Calculated properties

compound, space group, case, lab value, theory, remark, result
CoCu5Al(11-20) surface, #160, 6.4 Å film, -, r²SCAN+rVV10, doubtful: it includes the strain energy of another functional's geometry, surface formation energy 1.88 J/m²
Pt4Se3SO16, #44, -, -, mBEEF, doubtful: it includes the strain energy of another functional's geometry, ΔEf -0.66 eV atom⁻¹
BeAg2SnSe4, #121, "substitutional Pb impurity at the Sn site (Pb_{Sn}), 1 in 4", -, PBEsol, -, average DOS within approximately ±0.4 eV of the Fermi level 0.276 states/eV per atom
LaLuO3(10-11) surface, #148, 9.6 Å film, "bulk LaLuO3 (perovskite, Pnma): optical gap 5.6 eV", HSE06, -, "computed direct gap Eg,dir 3.976 eV"
ZnS, #156, "substitutional Si impurity at the S site (Si_{S}) (site 6 of 8), 1 in 24", -, PBEsol, doubtful, total spin moment ms of the cell 0.241 Bohr magnetons; max. atomic spin moment ms 0.043 Bohr magnetons
V4Mo3Co, #123, -, -, PBEsol+DMFT, -, largest long-lived d-shell local moment in the paramagnetic state 0.486 Bohr magnetons; maximum instantaneous local moment of a d shell 1.868 Bohr magnetons
Sr2Pd3P3, #71, -, -, PBEsol, -, average DOS within approximately ±0.4 eV of the Fermi level 0.380 states/eV per atom
LaAu3Ge, #1, "substitutional Al impurity at the Ge site (Al_{Ge}), 1 in 7", -, r2SCAN, doubtful: it includes the strain energy of another functional's geometry, substitution energy -0.38 eV
Ga2NP(110) surface, #26, 9.1 Å film, -, PBEsol, -, CBM depth below vacuum 4.01 eV
Pd3CuIn2, P4/mmm, -, -, r2SCAN, -, volume 16.0 Å^3/atom
AgCuTl2Cl6, I4/mmm, "(100) surface, 13.7 Å film", -, r2SCAN, doubtful, work function Φ 6.47 eV
ordered TiVGe0.5Si0.5, #99, "neutral Ti vacancy (Vac_{Ti}) (next to 1 Ge and 4 Si), 24-atom cell", -, vdW-DF3-opt2, -, average DOS within approximately ±0.4 eV of the Fermi level 0.742 states/eV per atom
Ga6NP5, #21, "neutral Cu interstitial (Cu_{i}), 24-atom cell, from the pure elements", -, r²SCAN+D4, -, E_f 2.11 eV
In7Te10, #155, "substitutional Ge impurity at the In site (Ge_{In}) (site 3 of 3), 1 in 14", -, PBEsol, -, computed largest energy gap near the Fermi level 0.309 eV; computed occupied-unoccupied gap 0.000 eV
AgCuSb, #129, -, -, r²SCAN+SOC, -, average DOS within approximately ±0.2 eV of the Fermi level 0.326 states/eV per atom
In2Al3P3S3, #25, -, -, PET-MAD-S 1.6 (machine-learned potential), -, volume 23.3 Å^3/atom
Pd3AuCu, #15, -, -, r2SCAN, -, average DOS within approximately ±0.2 eV of the Fermi level 0.959 states/eV per atom
In3GaAl8As12, #8, -, -, r2SCAN, -, mean separation ⟨d⟩ between indium and its 4 closest neighbors 2.623 Å; mean separation ⟨d⟩ between gallium and its 4 closest neighbors 2.479 Å
Ta3Mo4(101) surface, #139, 9.5 Å film, -, PBEsol, -, surface formation energy 3.69 J/m²
Zr3Ag5(110) surface, #123, 4.7 Å film, -, r2SCAN, -, work function Φ 4.07 eV
Ca4NiO6, #167, "substitutional Co impurity at the Ni site (Co_{Ni}), 1 in 4", -, PBEsol, -, total spin moment ms of the cell 1 Bohr magnetons; max. atomic spin moment ms 0.741 Bohr magnetons
YZr3Al8, #156, "neutral Al vacancy (V_{Al}) (site 2 of 4), 36-atom cell", -, WC, -, average DOS within approximately ±0.4 eV of the Fermi level 0.579 states/eV per atom
ScInF4, #15, "substitutional Tl impurity at the In site (Tl_{In}), 1 in 6", -, r2SCAN, -, computed largest energy gap near the Fermi level 3.086 eV; computed occupied-unoccupied gap 3.086 eV
Hf4SiN3, #194, -, -, PBEsol, -, average DOS within approximately ±0.4 eV of the Fermi level 0.363 states/eV per atom
Mg3Ge2(100) surface, #96, 5.3 Å film, -, r2SCAN, doubtful, average DOS within approximately ±0.2 eV of the Fermi level 0.235 states/eV per atom
Au2Ag3, #12, "neutral B interstitial (B_{i}), 30-atom cell", -, optB88-vdW, -, average DOS within approximately ±0.4 eV of the Fermi level 0.280 states/eV per atom
InGa5As3Sb3, #25, "neutral Ga vacancy (V_{Ga}) (site 5 of 5), 24-atom cell, from the pure elements", -, HSE06, doubtful: it includes the strain energy of another functional's geometry, E_f 3.95 eV
Fe4Pd4Ni5(100) surface, #87, 4.7 Å film, -, r2SCAN, doubtful, spin polarization P close to the Fermi level -46.18 %
Nb2BGe, #194, "substitutional Zn impurity at the Ge site (Zn_{Ge}), 1 in 8", -, PBEsol, doubtful, substitution energy 1.06 eV
Zr6IrSb2, P-62m, -, -, HSE06, -, average DOS within approximately ±0.4 eV of the Fermi level 0.540 states/eV per atom
tetragonal InTe, I4/mcm, "I substituting for Te, 1 in 16", -, HSE06, doubtful, substitution energy 0.54 eV
SnS2, #137, -, SnS2 (P-3m1): bulk modulus 27.9 GPa, LDA, -, incompressibility 37 GPa